Formula & Space group & Theory & Result \\
\hline
Zr$_2$MnIn & No. 51 & r2SCAN meta-GGA & 4d-projected electron count per Zr site in the occupied bands 3.2; Zr 4d-band center vs. E$_F$ (occupied states) -1.73 eV; 3d-projected electron count per Mn site in the occupied bands 5.5; Mn 3d-band center vs. E$_F$ (occupied states) -2.69 eV; 5s-projected electron count per In site in the occupied bands 1.1; In 5s-band center vs. E$_F$ (occupied states) -6.12 eV \\
KHgCo2Cl8 & P-1 & r2SCAN+U+rVV10 & 3p-projected electron count per Cl site in the occupied bands 5.6; occupied Cl 3p band center relative to the valence band maximum -1.94 eV \\
BaFe2GeN2 & P21/m & r2SCAN meta-GGA & 5p-projected electron count per Ba site in the occupied bands 6.0; Ba 5p-band center vs. E$_F$ (occupied states) -13.16 eV; 3d-projected electron count per Fe site in the occupied bands 6.5; Fe 3d-band center vs. E$_F$ (occupied states) -2.67 eV; 4s-projected electron count per Ge site in the occupied bands 1.6; Ge 4s-band center vs. E$_F$ (occupied states) -8.46 eV \\
C$_{18}$H$_{18}$Cl$_2$N$_2$ & No. 14 & r2SCAN+rVV10 & 3p-projected electron count per Cl site in the occupied bands 5.1; occupied Cl 3p band center relative to the valence band maximum -3.41 eV \\
Mg$_2$PdGa & No. 11 & r2SCAN meta-GGA & 4d-projected electron count per Pd site in the occupied bands 9.5; Pd 4d-band center vs. E$_F$ (occupied states) -3.51 eV; 4s-projected electron count per Ga site in the occupied bands 1.5; Ga 4s-band center vs. E$_F$ (occupied states) -6.46 eV; 4p-projected electron count per Ga site in the occupied bands 3.1; Ga 4p-band center vs. E$_F$ (occupied states) -2.86 eV \\
GaBO$_3$ & No. 62 & r2SCAN meta-GGA & 4s-projected electron count per Ga site in the occupied bands 0.5; occupied Ga 4s band center relative to the valence band maximum -6.74 eV; 4p-projected electron count per Ga site in the occupied bands 0.8; occupied Ga 4p band center relative to the valence band maximum -4.55 eV; 2p-projected electron count per B site in the occupied bands 1.0; occupied B 2p band center relative to the valence band maximum -4.93 eV \\
Sc$_2$Pd & No. 227 & r2SCAN meta-GGA & 3d-projected electron count per Sc site in the occupied bands 1.8; Sc 3d-band center vs. E$_F$ (occupied states) -1.49 eV; 4d-projected electron count per Pd site in the occupied bands 9.3; Pd 4d-band center vs. E$_F$ (occupied states) -3.67 eV \\
Sr$_2$Ir$_3$InGa$_4$ & No. 115 & r2SCAN meta-GGA & 5d-projected electron count per Ir site in the occupied bands 8.2; Ir 5d-band center vs. E$_F$ (occupied states) -2.38 eV; 5s-projected electron count per In site in the occupied bands 1.0; In 5s-band center vs. E$_F$ (occupied states) -6.64 eV; 5p-projected electron count per In site in the occupied bands 2.3; In 5p-band center vs. E$_F$ (occupied states) -3.72 eV \\
La$_2$Rh$_3$GaGe$_4$ & No. 115 & r2SCAN meta-GGA & 4s-projected electron count per Ga site in the occupied bands 1.0; Ga 4s-band center vs. E$_F$ (occupied states) -7.14 eV; 4p-projected electron count per Ga site in the occupied bands 2.1; Ga 4p-band center vs. E$_F$ (occupied states) -4.15 eV; 4s-projected electron count per Ge site in the occupied bands 1.3; Ge 4s-band center vs. E$_F$ (occupied states) -8.99 eV \\
CaCu$_2$S$_2$ & No. 62 & r2SCAN meta-GGA & 3d-projected electron count per Cu site in the occupied bands 9.8; occupied Cu 3d band center relative to the valence band maximum -2.61 eV; 3p-projected electron count per S site in the occupied bands 5.2; occupied S 3p band center relative to the valence band maximum -4.35 eV \\
KNpTaO6 & Imma & r2SCAN+U & 5d-projected electron count per Ta site in the occupied bands 2.3; occupied Ta 5d band center relative to the valence band maximum -3.63 eV; 2p-projected electron count per O site in the occupied bands 4.7; occupied O 2p band center relative to the valence band maximum -2.17 eV \\
Ac$_4$NiGa$_3$O$_{12}$ & No. 139 & r2SCAN+U & 3d-projected electron count per Ni site in the occupied bands 8.0; occupied Ni 3d band center relative to the valence band maximum -3.59 eV; 4s-projected electron count per Ga site in the occupied bands 0.4; occupied Ga 4s band center relative to the valence band maximum -6.62 eV; 4p-projected electron count per Ga site in the occupied bands 0.7; occupied Ga 4p band center relative to the valence band maximum -4.45 eV \\